triclinic AuPdF$_6$ (P-1, #2) was studied in r²SCAN, where its antiferromagnetic-to-paramagnetic transition temperature equals 15 K, its MFA critical temperature T$_c$ equals 21 K, its Weiss temperature θ$_W$ equals 7.6 K, its magnon bandwidth equals 22 meV, its maximum magnon velocity v$_{max}$ equals 5.5 km/s and its minimum magnon velocity v$_{min}$ equals 1.4 km/s.
Within r2SCAN+rVV10, C19H13BrO (P-1) is found to have an energy above the convex hull of 197 meV/atom, a cohesive energy per atom of 5.35 eV atom⁻¹ and a ρ$_{calc}$ of 1.63 g/cm3.
C10H8AgN2O10V4 (P-1) was studied in r2SCAN+rVV10, where its Ag 4d PDOS per atom integrated over occupied states equals 9.7, its mean energy of the filled silver 4d states measured from the Fermi level equals -3.02 eV, its V 3d PDOS per atom integrated over occupied states equals 2.9, its mean energy of the filled vanadium 3d states measured from the Fermi level equals -5.19 eV, its C 2p PDOS per atom integrated over occupied states equals 2.6 and its mean energy of the filled carbon 2p states measured from the Fermi level equals -5.96 eV.
orthorhombic Ti$_4$Mg (Immm, #71) was studied in r²SCAN, where its average Bader charge of Mg equals 1.32 e and its average Bader charge of Ti equals -0.33 e.